Computed values

sphalerite-type Al0.67Sc0.33N with 12.5% Zn occupancy of the cation sites and a compensating vacancy fraction of 4.17% on the N sites, cell and ions relaxed to zero stress, single Al26Sc16Zn6N46 SQS cell
functional: r2SCAN
remark: not checked against measurements
total energy relative to the wurtzite structure: 105.3 meV per formula unit

indium-doped GaN, hexagonal BN-like polymorph with planarity enforced, 4.17% cation-site doping, cell and ions relaxed to zero stress, single Ga46In2N48 SQS cell
functional: PBEsol
remark: not checked against measurements
total energy relative to the wurtzite structure: 462.0 meV per formula unit

zinc-blende-type GaN alloyed with Mg and Zr at cation fractions of 25% and 25%, respectively, cell and ions relaxed to zero stress, single Ga24Mg12Zr12N48 SQS cell
functional: LDA
remark: not checked against measurements
total energy relative to the wurtzite structure: 62.7 meV per formula unit

layered hexagonal (held flat) GaN with In on 8.33% of the cation sites, stress-free, one quasi-random Ga44In4N48 cell
functional: r2SCAN+rVV10
remark: not checked against measurements
total energy relative to the wurtzite structure: 472.6 meV per formula unit

layered hexagonal (held flat) ZnO with Mg on 8.33% of the cation sites, stress-free, one quasi-random Zn44Mg4O48 cell
functional: PBEsol
remark: not checked against measurements
total energy relative to the wurtzite structure: 105.7 meV per formula unit

GaN, layered hexagonal, buckling suppressed by constraint, cation-site dopants Zn (4.17%) and Nb (2.08%), cell and ions relaxed to zero stress, single Ga45Zn2NbN48 SQS cell
functional: HSE06 on r2SCAN+rVV10 geometries
remark: not checked against measurements
total energy relative to the wurtzite structure: 442.2 meV per formula unit

layered hexagonal (held flat) Al0.75Sc0.25N with compensating vacancies on 4.17% of the cation sites and compensating vacancies on 4.17% of the N sites, cell and ions relaxed to zero stress, single Al34Sc12N46 SQS cell
functional: LDA
remark: not checked against measurements
total energy relative to the wurtzite structure: 31.2 meV per formula unit

rocksalt-structured AlN with substitutional Cr at a cation fraction of 33.3%, cell and ions relaxed to zero stress, single Al32Cr16N48 SQS cell
functional: r2SCAN+rVV10
remark: this method missed its lab check; a structure has almost no gap, so the k-mesh may be too coarse; an electronic state is unsure; sensitive to the k-mesh or electronic state
total energy relative to the wurtzite structure: -132.1 meV per formula unit

rocksalt-structured Al0.83Sc0.17N with substitutional Ga at a cation fraction of 8.33%, cell and ions relaxed to zero stress, single Al36Sc8Ga4N48 SQS cell
functional: HSE06 on r2SCAN+rVV10 geometries
remark: the same calculation in r2SCAN+rVV10 missed its lab check
total energy relative to the wurtzite structure: 259.6 meV per formula unit

(Zn, O)-codoped AlN in the layered hexagonal structure (buckling fixed at zero, 8.33% cation and 8.33% anion substitution, respectively), cell and ions relaxed to zero stress, single Al44Zn4N44O4 SQS cell
functional: LDA
remark: not checked against measurements
total energy relative to the wurtzite structure: 191.8 meV per formula unit

rocksalt-structured ZnO with substitutional Sr at a cation fraction of 16.7%, cell and ions relaxed to zero stress, single Zn40Sr8O48 SQS cell
functional: HSE06 on r2SCAN+rVV10 geometries
remark: the same calculation in r2SCAN+rVV10 missed its lab check
total energy relative to the wurtzite structure: 223.5 meV per formula unit

rocksalt-structured Al0.75Sc0.25N with substitutional In at a cation fraction of 16.7%, cell and ions relaxed to zero stress, single Al28Sc12In8N48 SQS cell
functional: PBEsol
remark: the same calculation in r2SCAN+rVV10 missed its lab check
total energy relative to the wurtzite structure: 176.1 meV per formula unit